GaIn2N3 (space group P-3m1) by PBEsol => G_Hill 94.92 GPa, Young's modulus (Voigt–Reuss–Hill average) 244.4 GPa, C11 322.9 GPa, C12 151.8 GPa, C13 96.82 GPa
Pb4CGe3 (space group P-4m2), biaxially strained by -3% in the (001) plane by rev-vdW-DF2 (remark: without LO-TO splitting) => highest Γ-point phonon frequency 379 cm⁻¹
3R-InSe, biaxially strained by -3% in the (0001) plane by HSE06+D3(BJ) => computed smallest direct gap 1.751 eV, E(ε) − E(0) 15.20 meV per atom, average of the two in-plane principal stresses (tension taken as positive) -3.019 GPa; vs measured: unstrained InSe (rhombohedral, R3m): smallest direct gap 1.35 eV
Mo2TiSi3 (space group Amm2) by r2SCAN => electronic DOS in a window of about ±0.2 eV centered on the Fermi energy 0.138 states/eV per atom
ThSrF6 (space group Fm-3m) by HISS => computed smallest direct gap 9.667 eV, G_Hill 16.95 GPa, Young's modulus (Voigt–Reuss–Hill average) 45.38 GPa, C11 124.3 GPa, C12 8.12 GPa, C44 4.90 GPa
GaNi4Nb (space group C2/m), biaxially strained by -2% in the (010) plane by PBEsol (remark: without LO-TO splitting) => highest Γ-point phonon frequency 322 cm⁻¹
Co2W (space group Cmcm) by HSE06 => cell volume per atom 11.7 A^3/atom
Y2BaS2Se2 (space group Cccm) by r2SCAN => density 3.965 g/cc, average nearest-neighbor distance ⟨dNN⟩ 2.741 angstrom, lattice constant a 7.310 angstrom, cell length b 11.45 angstrom, unit-cell edge length c 10.75 angstrom, mean Y-site bond distance (CN = 4) 2.693 angstrom